{"formula": "double perovskite MgLa2GeO6", "xc": "SevenNet-l3i5 (machine-learned potential)", "heat of formation [eV per atom]": -2.8}
{"formula": "LaNiBi", "sg": "No. 194", "xc": "LDA", "heat of formation [eV per atom]": -0.6}
{"formula": "B4PAsSb2", "sg": "R3m", "xc": "PET-OMAD-S (machine-learned potential)", "heat of formation [eV per atom]": 0.2}
{"formula": "CTe2", "sg": "Pa-3", "xc": "LDA", "heat of formation [eV per atom]": 1.3}
{"formula": "ScZr4Cu", "sg": "No. 123", "xc": "PET-MAD-S 1.6 (machine-learned potential)", "heat of formation [eV per atom]": 0.0}
{"formula": "Cd4SbAsBr2", "sg": "I-4", "xc": "PBEsol", "heat of formation [eV per atom]": -0.3}
{"formula": "CaLaS2", "sg": "No. 166", "xc": "HSE06", "remark": "doubtful: it includes the strain energy of another functional's geometry", "heat of formation [eV per atom]": -2.3}
{"formula": "Ti2ZnN", "sg": "No. 166", "xc": "vdW-DF-C09", "heat of formation [eV per atom]": -1.3}
{"formula": "LaTaNbPt2", "sg": "No. 119", "xc": "LDA", "remark": "doubtful: it includes the strain energy of another functional's geometry", "heat of formation [eV per atom]": -0.4}
{"formula": "SrGeP2", "sg": "No. 122", "xc": "r2SCAN", "heat of formation [eV per atom]": -0.7}
{"formula": "Ti5In", "sg": "No. 189", "xc": "HSE06", "heat of formation [eV per atom]": -0.1}
{"formula": "KGaSe2", "sg": "No. 140", "xc": "PET-MAD-S 1.6 (machine-learned potential)", "heat of formation [eV per atom]": -1.1}